First-principles data

substitutional Sc on the W site in freestanding 2H-WSe2 monolayer was studied in DFT-HSE06 (remark: a lower bound, as the guest's own compounds aren't counted; not checked against measurements), where its defect formation energy in the neutral charge state, W-rich limit, hcp Sc reference equals -0.36 eV and its defect formation energy in the neutral charge state, Se-rich limit, hcp Sc reference equals -2.31 eV.
substitutional In on the Mo site in freestanding 2H-MoS2 monolayer was studied in r2SCAN+rVV10 (remark: not checked against measurements), where its formation energy when neutral (from solid In and bcc Mo) equals 5.13 eV.